Computed values

PBEsol run on Cu4As (I4/m), (110) surface, 12.3 Å film finished: average distance from each atom to its closest neighbor = 2.447 angstrom, slab thickness d between the centres of the outermost atoms = 11.05 angstrom, separation of the closest pair of atoms = 2.361 angstrom
r2SCAN run on (110)-oriented monoclinic V3W6Cr2 surface (C2/m, no. 12), thickness t = 8.5 Å finished: average distance from each atom to its closest neighbor = 2.521 angstrom, slab thickness d between the centres of the outermost atoms = 7.419 angstrom, separation of the closest pair of atoms = 2.372 angstrom
r2SCAN run on (11-20)-oriented rhombohedral SrMgPd2 surface (R-3m, no. 166), thickness t = 6.8 Å finished: average distance from each atom to its closest neighbor = 2.740 angstrom, slab thickness d between the centres of the outermost atoms = 4.467 angstrom, separation of the closest pair of atoms = 2.599 angstrom
HSE06 run on (010)-oriented orthorhombic Rb2CdFCl3 surface (Immm, no. 71), thickness t = 12.9 Å finished: average distance from each atom to its closest neighbor = 2.690 angstrom, slab thickness d between the centres of the outermost atoms = 10.77 angstrom, separation of the closest pair of atoms = 2.237 angstrom
r2SCAN run on (110)-oriented tetragonal CrCuAl surface (P4/nmm, no. 129), thickness t = 8.3 Å finished: average distance from each atom to its closest neighbor = 2.398 angstrom, slab thickness d between the centres of the outermost atoms = 6.559 angstrom, separation of the closest pair of atoms = 2.216 angstrom
r2SCAN run on (100)-oriented monoclinic La4Pd2Ag5 surface (P2/m, no. 10), thickness t = 14.8 Å finished: average distance from each atom to its closest neighbor = 2.852 angstrom, slab thickness d between the centres of the outermost atoms = 14.25 angstrom, separation of the closest pair of atoms = 2.700 angstrom
PBEsol run on tetragonal germanium ditelluride (GeTe2) (I-42d, no. 122), (110) facet, thickness t = 12.4 Å finished: average distance from each atom to its closest neighbor = 2.608 angstrom, slab thickness d between the centres of the outermost atoms = 10.49 angstrom, separation of the closest pair of atoms = 2.577 angstrom
PBEsol run on (100)-oriented tetragonal CoPtPdNi surface (I-4m2, no. 119), thickness t = 3.8 Å finished: average distance from each atom to its closest neighbor = 2.465 angstrom, slab thickness d between the centres of the outermost atoms = 2.243 angstrom, separation of the closest pair of atoms = 2.429 angstrom
r2SCAN run on (010)-oriented orthorhombic Ca4AuSnN2 surface (Amm2, no. 38), thickness t = 3.5 Å (remark: doubtful: the cells may differ in a second way, such as a distortion that only some of them made, so their differences needn't come from the stated change) finished: average distance from each atom to its closest neighbor = 2.275 angstrom, slab thickness d between the centres of the outermost atoms = 5.800 angstrom, separation of the closest pair of atoms = 2.090 angstrom
r2SCAN run on La2BiTe (I41/amd), (001) surface, 9.7 Å film finished: average distance from each atom to its closest neighbor = 3.214 angstrom, slab thickness d between the centres of the outermost atoms = 6.947 angstrom, separation of the closest pair of atoms = 3.105 angstrom
r2SCAN run on (100)-oriented tetragonal ZrPd3 surface (I4/mmm, no. 139), thickness t = 5.9 Å finished: average distance from each atom to its closest neighbor = 2.758 angstrom, slab thickness d between the centres of the outermost atoms = 3.943 angstrom, separation of the closest pair of atoms = 2.732 angstrom
r2SCAN run on (110)-oriented tetragonal Ti4CO surface (I41md, no. 109), thickness t = 4.9 Å finished: average distance from each atom to its closest neighbor = 2.027 angstrom, slab thickness d between the centres of the outermost atoms = 3.761 angstrom, separation of the closest pair of atoms = 1.964 angstrom